When tetragonal TiNb2Al in P42/mmc, no. 131 is calculated with r2SCAN, the largest local moment is 0.35 Bohr magnetons, the spontaneous magnetization is 0.00 T, the magnitude of the spin polarization at the Fermi level is 0.00 % and the energy by which FM order is favored over the best competing order is -4 meV per magnetic atom.